{"compound": "H-covered Si(110)", "system": "reaction SiHSiH3(g) + H* → SiH2(SiH3)* (insertion in a surface bond) at a surface Si atom, 1.25 nm² cell", "method": "ωB97M-V//r2SCAN+rVV10 with a CCSD(T) cluster correction", "remark": "not checked against measurements; a structure isn't fully relaxed", "ΔE_rxn from the separated reactants to the product [eV]": -2.77}
{"compound": "amorphous SiO2 with 4.1 OH per nm²", "system": "reaction O-[C5H13O2Si]* + RuCp2 → O-Ru(C5H5)* + [C5H13O2Si]C5H5 (RuCp2 = bis(cyclopentadienyl)ruthenium) at a full inhibitor layer of trimethoxy(propyl)silane (bound by Si(nPr)(OMe)3 + H* → SiC5H13O2* + CH4O; 2.8 per nm²), less one molecule per cell,, 1.45 nm² cell", "method": "r2SCAN+rVV10", "remark": "not checked against measurements; one patch of a glass that a learned potential made; the separated products may be too high; the slab has a lower form", "energy of the separated products relative to the separated reactants [eV]": 3.44}
{"compound": "reaction Ru(CH2CHCHCH2)(PhEt)* → Ru(CH2CHCCH2)(PhEt)* + H* on Ru(10-15)", "system": "PhEt: ethylbenzene", "method": "optB88-vdW//rev-vdW-DF2", "remark": "this method puts whole depositions too far uphill", "energy change of the surface reaction, each species adsorbed on its own [eV]": -1.26}
{"compound": "reaction W(C6H6)2* → W(cyclo[CCHCHCHCHCH])(C6H6)* + H* on Si-terminated tetragonal WSi2(112)", "method": "optB88-vdW//rev-vdW-DF2", "remark": "this method puts whole depositions too far uphill", "energy change of the surface reaction, each species adsorbed on its own [eV]": -2.14}
{"compound": "the reaction CCHCHCHCHC* → CCHCHCHCC* + H* on Ir(111) precovered with 5.8 O per nm²", "system": "1.03 nm² cell", "method": "RPBE//rev-vdW-DF2", "remark": "not checked against measurements", "energy change of the surface reaction, each species adsorbed on its own [eV]": 0.59}
{"compound": "hydrogenated amorphous silicon carbonitride (SiCN:H) with 39% H (modelled as Si36N22C28H54)", "system": "reaction Si-H + HCl → Si-Cl + H2 of one molecule with one Si-H bond, at one 1.5 Å bond picked for a low product, with the attacked Si bonded to 1 H, 1 N and 2 C, and the leaving H to 1 Si", "method": "r2SCAN on r2SCAN+rVV10 geometries", "remark": "the same calculation in r2SCAN+rVV10 missed its lab check on reaction energies; the glass is a bond-switching model", "reaction energy (relative to the gas-phase molecule and pristine glass, by-product in the gas phase, negative if exothermic) [eV]": -1.05}
{"compound": "a-Si3N4 with an areal density of 4.3 per nm² for NH2 and 4.3 per nm² for NH", "system": "reaction N-H* + SiH3(nBu) → N-SiH2(nBu)* + H2 (SiH3(nBu) = butylsilane), simulation cell cross-section 1.16 nm²", "method": "r2SCAN+rVV10", "remark": "not checked against measurements; its edge-sharing tetrahedra may be unusually reactive; one patch of a glass that a learned potential made; the slab has a lower form", "reaction energy before product desorption, relative to the separated reactants [eV]": -0.93, "energy of the separated products relative to the separated reactants [eV]": -0.86, "product desorption energy [eV]": 0.07}
{"compound": "Ni(CO)2(ads) → Ni(CO)(ads) + CO(ads) on mixed-terminated (Al/Ni) NiAl(110)", "method": "rev-vdW-DF2", "remark": "this method puts whole depositions too far uphill", "energy change of the surface reaction, each species adsorbed on its own [eV]": 0.39}
{"compound": "SiBr2CH3(ads) → CH3(ads) + SiBr2(ads) on C49-TiSi2(021) (Si termination, a < c < b)", "method": "r2SCAN+rVV10//rev-vdW-DF2", "remark": "not checked against measurements", "energy change of the surface reaction, each species adsorbed on its own [eV]": -0.36}
{"compound": "the reaction CH3C(CH2)O* + O* → CH3C(CH)O* + OH* on Mo(110)", "method": "optB88-vdW//rev-vdW-DF2", "remark": "not checked against measurements", "energy change of the surface reaction, each species adsorbed on its own [eV]": 0.74}
{"compound": "CH3CHCHC(CH3)O(ads) → CH3CCHC(CH3)O(ads) + H(ads) on Al-terminated θ-phase CuAl2(001)", "method": "optB88-vdW//rev-vdW-DF2", "remark": "not checked against measurements", "energy change of the surface reaction, each species adsorbed on its own [eV]": 0.19}
{"compound": "the reaction CuO(acac)* → Cu(acac)* + O* on Cu(111)", "system": "acac: acetylacetonate", "method": "optB88-vdW//rev-vdW-DF2", "remark": "this method puts whole depositions too far uphill", "energy change of the surface reaction, each species adsorbed on its own [eV]": 0.21}
{"compound": "bond scission of adsorbed SiF2CH3 that gives CH3* and SiF2* on the Si-terminated (10-12) surface of NbSi2", "method": "RPBE//rev-vdW-DF2", "remark": "not checked against measurements", "energy change of the surface reaction, each species adsorbed on its own [eV]": 0.14}
{"compound": "Si(001)-(2×1):H with a single P atom directly beneath the reaction site", "system": "reaction Si3H8(g) + H* → SiH3* + Si2H6(g) (exchange with a surface group; the molecule's Si atom gives one of its own H atoms to the leaving group, and takes the surface's) at a surface Si atom, periodic surface cell, 2.36 nm²", "method": "rev-vdW-DF2//r2SCAN+rVV10", "remark": "not checked against measurements; other bonds change too", "overall reaction energy, from separated reactants to separated products [eV]": -0.24, "reaction energy from separated reactants to adsorbed products, before desorption [eV]": -0.56, "E_des of the gaseous product [eV]": 0.32}
{"compound": "borophosphosilicate glass (BPSG) with 3 B and 2 P atoms per 14 Si atoms (Si28B6P4O75 cell)", "system": "reaction Si-O + H2O → Si-OH + H-O of one molecule with one Si-O bond, local geometry of one site selected for a low transition state: Si–O 1.62 Å, Si–O–Si 133°, 4 O nearest neighbours at the attacked Si, 2 Si at the leaving O", "method": "r2SCAN on r2SCAN+rVV10 geometries", "remark": "the same calculation in r2SCAN+rVV10 missed its lab check on reaction energies; the glass is a bond-switching model", "energy of reaction from the separated gas molecule and glass, negative when energetically favored [eV]": -0.39}
{"compound": "dissociation of adsorbed CCHCH2CCCH2CHC into adsorbed CCHCH2CCCHCHC and H on Rh(211)", "method": "RPBE//rev-vdW-DF2", "remark": "not checked against measurements", "energy change of the surface reaction, each species adsorbed on its own [eV]": -0.52}
{"compound": "reaction Al(Cp)* → Al* + (Cp)* on Al-terminated Al3Ta(110)", "method": "r2SCAN+rVV10//rev-vdW-DF2", "remark": "this method puts whole depositions too far uphill", "energy change of the surface reaction, each species adsorbed on its own [eV]": -0.07}
{"compound": "elementary step CCHCHCHC* → CHCHC* + CHC* on Al-terminated γ-phase TiAl(110)", "method": "r2SCAN+rVV10//rev-vdW-DF2", "remark": "not checked against measurements; the slab's lower magnetic state isn't used", "energy change of the surface reaction, each species adsorbed on its own [eV]": 0.40}
{"compound": "the reaction CH2CH* → C2H2* + H* on Al/Ir-terminated IrAl(110)", "method": "RPBE//rev-vdW-DF2", "remark": "not checked against measurements", "energy change of the surface reaction, each species adsorbed on its own [eV]": -0.45}
{"compound": "OSG (SiCOH) with two methyl groups per three Si atoms (modeled as Si27C18O45H54)", "system": "reaction Si-O + CH3OH → Si-OCH3 + H-O of one molecule with one Si-O bond, representative scissile bond of 1.62 Å, attacked Si center 4-fold coordinated by O, departing O 2-fold by Si with a bond angle of 145°", "method": "rev-vdW-DF2 on r2SCAN+rVV10 geometries", "remark": "the same calculation in r2SCAN+rVV10 missed its lab check on reaction energies; the glass is a bond-switching model", "energy of reaction from the separated gas molecule and glass, negative when energetically favored [eV]": 0.10}
{"compound": "amorphous Si2N2O surface model with NH2, OH and NH groups at respective areal densities of 1.7, 3.4 and 3.4 nm⁻²", "system": "reaction O-H* + PH3 → O-PH2* + H2, simulation cell cross-section 1.18 nm²", "method": "rev-vdW-DF2//r2SCAN+rVV10", "remark": "not checked against measurements; its edge-sharing tetrahedra may be unusually reactive; one patch of a glass that a learned potential made; the gaseous product is hardly bound there; the slab has a lower form", "reaction energy before product desorption, relative to the separated reactants [eV]": 0.26}
{"compound": "amorphous hydrogenated carbon (a-C:H) containing 36 at.% hydrogen (C96H54 model)", "system": "reaction C=C + H2O → C(OH)-CH of one molecule with one C=C bond, at one 1.33 Å bond picked as typical, with the attacked C bonded to 3 C, and the double bond's other C to 3 C at angles of 108° and 125° to the bond", "method": "PBE0-D3(BJ) on r2SCAN+rVV10 geometries", "remark": "the same calculation in r2SCAN+rVV10 missed its lab check on reaction energies; the glass is a bond-switching model", "energy of reaction from the separated gas molecule and glass, negative when energetically favored [eV]": 0.57}
{"compound": "surface step HCl* + O* → OH* + Cl* over Al/Rh-terminated RhAl(110)", "method": "rev-vdW-DF2", "remark": "not checked against measurements", "energy change of the surface reaction, each species adsorbed on its own [eV]": -1.14}
{"compound": "ring → chain transition of a C6 cluster adsorbed on the aluminum-terminated (100) face of RuAl", "system": "chain-C6: a chain of bare carbon atoms, ring-C6: a ring of bare carbon atoms", "method": "r2SCAN+rVV10//rev-vdW-DF2", "remark": "not checked against measurements", "energy change of the surface reaction, each species adsorbed on its own [eV]": -1.59}
{"compound": "Si0.5Ge0.5(100)-(2×1) with its dimer atoms each bearing one F", "system": "etch step H(g) → H (on its neighbour Si), with the surface's Ge-Si parted (the first reaction of H• near the Ge-Si dimer bond of (*Si)2(*SiF)GeF), four-coordinate silicon site, initial bond distances 1.59 Å to fluorine and 2.38, 2.39 and 2.46 Å to germanium, 1.22 nm² cell", "method": "RPBE//r2SCAN+rVV10", "remark": "not checked against measurements; its electronic state is in doubt; one random arrangement of the alloy", "ΔE from the separated reactants to the product [eV]": -1.25}
{"compound": "SiI2OC(CH3)(CHC(CH3)(O))* → SiIOC(CH3)(CHC(CH3)(O))* + I* on Si-terminated CoSi2(111)", "method": "rev-vdW-DF2", "remark": "not checked against measurements", "energy change of the surface reaction, each species adsorbed on its own [eV]": -0.28}
{"compound": "*CH2C → *CHC + *H on Mo3Si(110) (Si-terminated)", "method": "rev-vdW-DF2", "remark": "not checked against measurements", "energy change of the surface reaction, each species adsorbed on its own [eV]": 0.57}
{"compound": "splitting of adsorbed PH2 into adsorbed PH and one hydrogen adatom on the silicon-terminated (10-11) plane of hexagonal MoSi2", "method": "optB88-vdW//rev-vdW-DF2", "remark": "not checked against measurements; the surface itself rearranges", "energy change of the surface reaction, each species adsorbed on its own [eV]": 0.08}
{"compound": "SiCl3F* ⟶ SiCl2F* + Cl* dissociation on the mixed Ru/Si-terminated (110) facet of RuSi (CsCl type)", "method": "r2SCAN+rVV10//rev-vdW-DF2", "remark": "not checked against measurements", "energy change of the surface reaction, each species adsorbed on its own [eV]": -0.95}
{"compound": "pristine α-Al2O3(0001)", "system": "etch step HF(g) → F (on 1 Al) + H (on 1 O) (HF splitting its H-F bond, starting over Al and O), 1.37 nm^2 surface supercell", "method": "ωB97M-V//r2SCAN+rVV10", "remark": "not checked against measurements", "ΔE from the separated reactants to the product [eV]": -2.37}
{"compound": "bond cleavage in Mo(NH)F2* yielding Mo(NH)F* and F* on the Mo/N-terminated (001) facet of β-phase Mo2N", "method": "RPBE//rev-vdW-DF2", "remark": "this method puts whole depositions too far uphill", "energy change of the surface reaction, each species adsorbed on its own [eV]": 0.00}
{"compound": "TaNF3* → TaF3* + N* on ε-TaN(10-11) (N-terminated)", "method": "rev-vdW-DF2", "remark": "this method puts whole depositions too far uphill", "energy change of the surface reaction, each species adsorbed on its own [eV]": 0.92}